{"compound": "Si vacancy defect near the (001) Si/HfSiO4 interface", "system": "0.4 Å into the Si from interface 1, the upper (001) face of Si against HfSiO4, at a site bonded to 2 O + 2 Si", "method": "HISS", "remark": "one site in one model; one charge is only metastable; includes a wider rearrangement of the stack; not converged with the cell's size; the same calculation in HSE06 missed its lab check", "Fermi energy relative to the Si VBM at which charge states 0 and -1 are equally stable [eV]": 1.76, "Fermi energy relative to the Si VBM at which charge states 0 and -2 are equally stable [eV]": 1.50}
{"compound": "an N vacancy with added Cl near the interface of Si3N4 on Si(001)", "system": "0.1 Å into the Si from interface 1", "method": "HISS", "remark": "one site in one model; one charge is only metastable; includes a wider rearrangement of the stack; the same calculation in HSE06 missed its lab check", "Fermi energy relative to the Si VBM at which charge states -1 and -2 are equally stable [eV]": 1.90}